{"compound": "Ruddlesden-Popper form of Sr4Ti3O10", "system": "(001) film at -1% biaxial strain, space group Cmce", "method": "HSE06 on r2SCAN+rVV10 geometries", "remark": "not checked against measurements", "theoretical band gap [eV]": 3.49}
{"compound": "low-density amorphous InGaZnO4 (4.75 g/cm³)", "system": "Ga atom (neighbours O at 1.81, 1.83 and 1.91 Å; H at 1.64 Å; nearest metal In at 3.14 Å; 1.64 Å from the defect) at an O vacancy holding two H (charge +2; as one H on metal and a hydroxyl; the missing O was bonded to 2 In and 1 Ga; nearest metals Ga at 1.7 Å, In at 2.0 Å, In at 2.4 Å, Ga at 3.3 Å and Zn at 3.8 Å)", "method": "r2SCAN ΔSCF", "remark": "not checked against measurements; a learned potential made the glass; without the cell's charged background, about 0.2 eV higher per unit of positive charge", "core-level Ga 2p binding-energy shift (relative to its element's mean in the defect-free film) [eV]": 0.46}